Formula & Symmetry & System & Method & Result \\
\hline
FeIn17Mo3O36 & P1 & - & r2SCAN & theoretical band gap 1.81 eV \\
Al2HgSe2 & R-3m & - & r2SCAN & magnitude of the exchange splitting of the conduction band edge 0.00 eV; energy separation to the next conduction band at the CBM 1.27 eV; minimum splitting between the top two valence bands near the VBM 1.18 eV; hole effective mass in the lightest direction 0.21 m_e; highest hole effective mass in any crystal direction 4.68 m_e; magnitude of the exchange splitting of the valence band edge 0.00 eV \\
Bi4Te3Se3 & R3m & (11-20) surface & r2SCAN+rVV10 & surface formation energy 0.57 J/m^2 \\
γ-Li3PS4 & - & - & r2SCAN & bulk modulus B 34 GPa \\